First-principles data

| Compound | Theory | Length of the breaking Rh-C bond in the transition state [Å] | abs(ν_imag) at the TS, rigid slab [1/cm] | Bader charge on the adsorbate in the transition state (net) [e] | ZPVE correction to the forward barrier height [eV] |
|---|---|---|---|---|---|
| the reaction Rh(C2H4)* → Rh* + C2H4* on Rh(111) | rev-vdW-DF2 | 2.78 | 30 | -0.04 | -0.03 |